* methylated a-SiO2 representing SiOCH, with surface densities of 2.8 nm⁻² for Si-CH3 and 1.4 nm⁻² for OH, tricarbonyl(trimethylenemethane)ruthenium adsorbed on a full inhibitor layer of (dimethylamino)dimethyl(3,3,3-trifluoropropyl)silane (bound by SiMe2(C2H4CF3)(NMe2) + H* → SiC5H10F3* + C2H7N; 0.7 per nm²), in-plane cell area 1.45 nm², pressure of the gas 10 Pa: transition-state theory on r²SCAN+rVV10 (remark: not checked against measurements; one patch of a glass that a learned potential made; the slab may have a lower form; with estimated vibrations) base-10 logarithm of the equilibrium fractional coverage of the intact adsorbate at 250 °C, without reactions -8.7